F9 Fe1 Ti2 (P-3m1, No. 164) / DFT-r2SCAN (remark: doubtful; without LO-TO splitting) / ω$_{max}$(Γ) 529 cm-1
Cu1 Pt8 (I4/mmm, No. 139) / GFN1-xTB (tight binding) (remark: without LO-TO splitting) / ω$_{max}$(Γ) 141 cm-1
Al4 In1 N7 Y2 (R3m, No. 160) / PET-MAD-S 1.6 (machine-learned potential) (remark: without LO-TO splitting) / ω$_{max}$(Γ) 836 cm-1
Hf3 Li1 Pt1 Zr3 (R3, No. 146) / PET-OMat-S (machine-learned potential) (remark: without LO-TO splitting) / ω$_{max}$(Γ) 379 cm-1
Co3 Mn1 Ni2 Pd2 (P-4m2, No. 115) / DFT (LDA) (remark: without LO-TO splitting) / ω$_{max}$(Γ) 270 cm-1
Au1 Ni2 Zr5 (P-4m2, No. 115) / SevenNet-0 (machine-learned potential) (remark: without LO-TO splitting) / ω$_{max}$(Γ) 233 cm-1
Cd3 Zn8 (C2/m, No. 12) / PET-OMat-S (machine-learned potential) (remark: without LO-TO splitting) / ω$_{max}$(Γ) 176 cm-1
Cl1 Mg2 N1 (R-3m, No. 166) / PET-OMat-S (machine-learned potential) (remark: without LO-TO splitting) / ω$_{max}$(Γ) 460 cm-1
C$_{12}$H$_{12}$Cl$_{4}$N$_{2}$Ni (P-1, No. 2) / rVV10 (remark: without LO-TO splitting) / ω$_{max}$(Γ) 3159 cm-1
Ag1 Co2 Sn4 (R-3m, No. 166) / PET-OMat-S (machine-learned potential) (remark: without LO-TO splitting) / ω$_{max}$(Γ) 196 cm-1
MoCo3B2 (P6/mmm) / HSE12s (remark: without LO-TO splitting) / ω$_{max}$(Γ) 774 cm-1
Co2 Sb2 Y1 (I4/mmm, No. 139) / DFT-PBEsol (remark: without LO-TO splitting) / ω$_{max}$(Γ) 270 cm-1
Ag4 Ca2 In3 Mg1 (P-4m2, No. 115) / DFT-PBEsol (remark: without LO-TO splitting) / ω$_{max}$(Γ) 232 cm-1
SrPdNiGa5 (Imm2) / PET-OMat-S (machine-learned potential) (remark: without LO-TO splitting) / ω$_{max}$(Γ) 295 cm-1
Ag1 Co7 (P-6m2, No. 187) / EAM (force field) (remark: without LO-TO splitting) / ω$_{max}$(Γ) 296 cm-1
Co1 Si1 Ta1 (R-3m, No. 166) / DFT-HSE06 (remark: without LO-TO splitting) / ω$_{max}$(Γ) 364 cm-1